DFT results

When ditantalum silicide (101) [I4/mcm]/nickel monoboride (111) [Cmcm] is calculated with r2SCAN+rVV10, the work of separation is 4.28 J/m², the shortest distance across is 2.05 Å and the contact potential is -1.31 eV. We ran a dielectric-dependent hybrid + spin-orbit coupling on a β-(AlₓGa₁₋ₓ)₂O₃ (x = 0.125)/β-Ga₂O₃ heterostructure on β-Al₀.₇₅Ga₁.₂₅O₃(010) (remark: this method failed a lab check: barrier for holes) and found that its hole barrier from the first layer into the second is 0.025 eV. We ran r2SCAN+rVV10 with HSE06 band edges on Pm-3m SrZrO3(100) on F-43m ZnS(110) and found that its valence offset (film less substrate) is -1.06 eV and its conduction offset (film less substrate) is 0.39 eV. When magnesium orthosilicate (100) [Pnma]/silicon diselenide (100) [Ibam] is calculated with r2SCAN+rVV10, the work of separation is 0.26 J/m², the shortest distance across is 2.81 Å and the interface dipole is 0.08 eV. When the CaGeN₂(001) [I4̄2d]/BaCu₂O₂(001) [I4₁/amd] interface is calculated with r2SCAN+rVV10 with HSE06 band edges, the valence offset (film less substrate) is -0.57 eV and the conduction offset (film less substrate) is 0.85 eV. We ran r2SCAN+rVV10 on nickel monoaluminide (111) [Pm3̄m]/distrontium silicide (100) [Pnma] and found that its shortest distance across is 2.34 Å and its interface dipole is 2.48 eV. We ran r2SCAN+rVV10 on aluminum(100) [Fm3̄m]/Sr₂In₂O₅(100) [Ima2] and found that its shortest distance across is 1.70 Å and its interface dipole is 0.64 eV. We ran r2SCAN meta-GGA on crystalline W₃MoN₄ on a zirconia substrate, interfacial oxygen 2 nm⁻² (remark: a learned potential made the glass) and found that its work function of the parted electrode is 5.027 eV and its unrelaxed work of separation is 3.450 J/m². We ran r2SCAN meta-GGA on crystalline NbTiC₂ on a zirconia substrate, interfacial oxygen 2 nm⁻² (remark: a learned potential made the glass; this method failed its lab check) and found that its effective work function is 5.285 eV. When the CaPtO₃(110) [Cmcm]/gadolinium aluminate (100) [Pnma] interface is calculated with r2SCAN+rVV10 with HSE06 band edges (remark: 4f levels left out), the valence offset (film less substrate) is 0.94 eV and the conduction offset (film less substrate) is -2.78 eV. We ran r2SCAN+rVV10 on hafnium disulfide (0001) [P3̄m1]/yttrium borate (100) [Cmcm] and found that its work of separation is 0.46 J/m², its shortest distance across is 2.85 Å and its interface dipole is 0.03 eV. When Zr₃O(0001) [R3̄c]/selenium(101̄0) [P3₁21] is calculated with r2SCAN+rVV10 (remark: this method failed a lab check: work of separation), the work of separation is 4.48 J/m².